Calculated properties

SnGeTe2 (space group Cm), +3.6% shear strain between [001] and [010] by PW91 -> energy relative to the unstrained cell 3.776 meV/atom, shear stress 1.099 GPa
SnGe3Br8 (space group P-6m2), -1.5% biaxial strain in the (0001) plane by rev-vdW-DF2 -> energy relative to the unstrained cell 2.461 meV/atom, mean in-plane stress, positive in tension -0.788 GPa
zinc metastannate (ZnSnO3) (space group C2/m), +3.6% uniaxial strain along [010], other dimensions held by r2SCAN -> energy relative to the unstrained cell 14.14 meV/atom, uniaxial stress, positive in tension 10.01 GPa
anatase (titanium dioxide), +1.5% shear strain between [110] and [001] by PBEsol -> energy relative to the unstrained cell 0.366 meV/atom, shear stress 0.680 GPa
ZrTi3O8 (space group C222), +2.4% biaxial strain in the (100) plane, other dimensions held by PET-OMat-S (machine-learned potential) -> energy relative to the unstrained cell 15.99 meV/atom, mean in-plane stress, positive in tension 8.194 GPa
In6As5Sb (space group P3m1), -4.5% biaxial strain in the (11-20) plane, other dimensions held by PBEsol -> energy relative to the unstrained cell 50.93 meV/atom, mean in-plane stress, positive in tension -6.810 GPa
Zr3CN2 (space group Immm), +2% uniaxial strain along [001] by CHGNet 0.3.0 (machine-learned potential) -> energy relative to the unstrained cell 2.837 meV/atom, uniaxial stress, positive in tension 3.440 GPa
InAlN2 (space group P3m1), +3% uniaxial strain along [0001] by PBEsol -> energy relative to the unstrained cell 8.933 meV/atom, uniaxial stress, positive in tension 7.743 GPa
wurtzite InP (space group P63mc), +4.5% uniaxial strain along [0001], other dimensions held by PBEsol -> energy relative to the unstrained cell 18.81 meV/atom, uniaxial stress, positive in tension 5.422 GPa
4H diamond (carbon), +1.6% uniaxial strain along [0001], other dimensions held by PET-OMat-S (machine-learned potential) -> energy relative to the unstrained cell 5.336 meV/atom, uniaxial stress, positive in tension 18.31 GPa
Ta3Nb2C5 (space group C2/m), +1.2% biaxial strain in the (010) plane by PET-OMat-S (machine-learned potential) -> energy relative to the unstrained cell 5.492 meV/atom, mean in-plane stress, positive in tension 6.508 GPa
NbWTi2O8 (space group Pm), -1.5% biaxial strain in the (001) plane, other dimensions held by PET-OMat-S (machine-learned potential) -> energy relative to the unstrained cell 7.460 meV/atom, mean in-plane stress, positive in tension -7.071 GPa
Al2O3 (space group R3m), +1.5% uniaxial strain along [11-20] by rigid-ion Morse (force field) -> energy relative to the unstrained cell 1.008 meV/atom, uniaxial stress, positive in tension 2.417 GPa
Ag2TaNbO6 (space group R3), +2% biaxial strain in the (11-20) plane, other dimensions held by PET-OMAD-S+D3(BJ) (machine-learned potential) -> energy relative to the unstrained cell 10.62 meV/atom, mean in-plane stress, positive in tension 6.811 GPa
Mg3Sb2As2P2 (space group Cmm2), +1% uniaxial strain along [010], other dimensions held by MACE-MPA-0 (machine-learned potential) -> energy relative to the unstrained cell 0.551 meV/atom, uniaxial stress, positive in tension 0.653 GPa
RbPb2PBr2 (space group P-6m2), +2% biaxial strain in the (0001) plane by RPBE -> energy relative to the unstrained cell 3.862 meV/atom, mean in-plane stress, positive in tension 0.839 GPa